First-principles data

In the lab, ZrO2 (tetragonal, P42/nmc) shows a mean surface energy of 0.9 J/m² (nanostructure, surface enthalpy, nanocrystalline samples, area from XRD crystallite size, oxide melt solution calorimetry). According to PBEsol, t-ZrO2(100) surface (5.4 Å film) (remark: doubtful: it includes the strain energy of another functional's geometry) has a surface energy of 1.8 J/m². According to LDA, MoTiN2 [P3m1] (remark: doubtful: the average over energy may be far from the value at the Fermi level itself, and can even change the other way) has a density of states within about 0.4 eV of the Fermi level of 0.507 states/eV per atom.